Compound, Symmetry, System, Theory, "Distance from the Sn atom to its nearest neighbour, Zn (charge -1) [Å]", Displacement of the Sn atom from the lattice site (charge -1) [Å], "Distance from the Sn atom to its nearest neighbour, Zn (charge -2) [Å]", Displacement of the Sn atom from the lattice site (charge -2) [Å]
MgZn7Se8, "F-43m, no. 216", "Sn on the Se site, ordered alloy, 16e site, CN = 4 (Zn), mean bond 2.47 Å", hybrid DFT (HSE06), 2.51, 0.08, 2.48, 0.03